Computed values

r2SCAN meta-GGA run on Ba2YbReO6 (Fm-3m, cubic) finished: unscreened intraband plasma energy = 1.61 eV, lowest plasmon excitation energy = 1.13 eV, width of the transparency window above the plasmon = 0.00 eV, solar absorptance α_s (opaque) = 81 %, daylight transmission at 10 nm thickness = 93 %, ⟨ε_2^inter⟩ (800–2500 nm) = 4.3
r2SCAN meta-GGA run on W3Mo5 (Pmm2) finished: unscreened intraband plasma energy = 7.75 eV, minimum Drude plasma frequency over polarization directions = 7.69 eV, lowest plasmon excitation energy = 10.96 eV, solar absorptance α_s (opaque) = 35 %, daylight transmission at 10 nm thickness = 15 %, hyperbolic bandwidth = 0.00 eV
r2SCAN meta-GGA run on NbNi2P2 (P-3m1, trigonal) finished: unscreened intraband plasma energy = 4.68 eV, minimum Drude plasma frequency over polarization directions = 4.37 eV, lowest plasmon excitation energy = 20.90 eV, solar absorptance α_s (opaque) = 45 %, daylight transmission at 10 nm thickness = 22 %, hyperbolic bandwidth = 0.00 eV
r2SCAN meta-GGA run on HfNbPt4 (C2/m, monoclinic) finished: unscreened intraband plasma energy = 4.54 eV, minimum Drude plasma frequency over polarization directions = 3.93 eV, lowest plasmon excitation energy = 12.13 eV, solar absorptance α_s (opaque) = 50 %, daylight transmission at 10 nm thickness = 22 %, hyperbolic bandwidth = 0.00 eV
r2SCAN meta-GGA run on MgNi4P2 (P4_2/mnm, tetragonal) finished: unscreened intraband plasma energy = 3.70 eV, minimum Drude plasma frequency over polarization directions = 3.34 eV, lowest plasmon excitation energy = 20.07 eV, plasmonic quality factor −ε_1/ε_2 at 633 nm = 0.39, solar absorptance α_s (opaque) = 39 %, daylight transmission at 10 nm thickness = 33 %
r2SCAN meta-GGA run on ordered MgGa0.5Al4.5 (P4/mmm, tetragonal) finished: unscreened intraband plasma energy = 9.31 eV, minimum Drude plasma frequency over polarization directions = 8.61 eV, lowest plasmon excitation energy = 14.93 eV, plasmonic quality factor −ε_1/ε_2 at 633 nm = 1.5, solar absorptance α_s (opaque) = 11 %, daylight transmission at 10 nm thickness = 8 %
r²SCAN+rVV10 run on Y8SiAs3Te4 (R-3m, rhombohedral) finished: unscreened intraband plasma energy = 3.84 eV, minimum Drude plasma frequency over polarization directions = 3.15 eV, lowest plasmon excitation energy = 1.23 eV, width of the transparency window above the plasmon = 0.00 eV, solar absorptance α_s (opaque) = 63 %, daylight transmission at 10 nm thickness = 51 %
r2SCAN meta-GGA run on Nb4NiSi (P4/mcc, tetragonal) finished: unscreened intraband plasma energy = 2.72 eV, minimum Drude plasma frequency over polarization directions = 2.27 eV, lowest plasmon excitation energy = 19.75 eV, solar absorptance α_s (opaque) = 39 %, daylight transmission at 10 nm thickness = 15 %, hyperbolic bandwidth = 0.00 eV